Ba5Bi2P (P-1) / HSE / electronic DOS in a window of about ±0.4 eV centered on the Fermi energy: 0.500 states/eV per atom
FeB2O4 (C2/c, no. 15), copper substitutional on iron, 1 in 4 / r²SCAN (remark: not the ground state) / total spin moment per cell: 13 μB / largest on-site spin moment: 3.725 μB
La2Ir3ZnGe4 (C222, no. 21) / r²SCAN / unit-cell edge length a: 6.124 Å / unit-cell edge length b: 6.125 Å / lattice parameter c: 10.14 Å
Na3VBr6 (C2, no. 5), (1 0 0) surface plane, 6.7 Å film / r²SCAN (remark: doubtful: the cells may differ in a second way, such as a distortion that only some of them made, so their differences needn't come from the stated change) / γ_surf: 0.2 J/m²
EuMg2Sb2 (P-3m1), La substituting for Eu, 1 in 6 / r²SCAN / electronic DOS in a window of about ±0.4 eV centered on the Fermi energy: 0.404 states/eV per atom / degree of spin polarisation around EF: 70.61 % / total spin moment per cell: 35.37 μB / largest on-site spin moment: 6.936 μB
BaPdGeSi2 (I4mm) / r²SCAN / electronic DOS in a window of about ±0.4 eV centered on the Fermi energy: 0.322 states/eV per atom
Sc2Zn2O5 (R3m), Hf substituting for Sc (5-fold site), 1 in 8 / LDA (remark: doubtful: it includes the strain energy of another functional's geometry) / energy of substitution: 1.2 eV
Zr2GaN (R-3m, no. 166) / GGA-PBEsol / incompressibility: 154 GPa
CoWP2 (P63/mmc, no. 194) / r²SCAN / unit-cell edge length a: 3.289 Å / lattice parameter c: 11.16 Å
NbNiSi (Pnma, no. 62) / r²SCAN / cell volume per atom: 13 Å3/atom
Cs2SbOF5 (I4mm, no. 107), rubidium substitutional on cesium, 1 in 8 / r2SCAN+SOC / energy of substitution: 0.2 eV
Hf3Ru2Pd, (101)-cut slab, about 12 Å thick ({310} on the underlying cubic axes), with Os for the outermost Ru / r²SCAN / electronic DOS in a window of about ±0.2 eV centered on the Fermi energy: 0.628 states/eV per atom
Al3B2P4As (Cm, no. 8) / LDA / calculated max. energy gap near EF: 0.544 eV / calculated ε(lowest unoccupied) − ε(highest occupied): 0.544 eV
Cs2ThI6 (P-3m1, no. 164) / HISS+SOC / calculated band gap Eg: 4.1 eV
zinc-blende gallium nitride, chromium substitutional on gallium, 12.5% Cr / LDA / total spin moment per cell: 2.984 μB / largest on-site spin moment: 2.819 μB
SbAs3Se8 (Cm, no. 8) / r2SCAN+D3(BJ) / cell volume per atom: 25 Å3/atom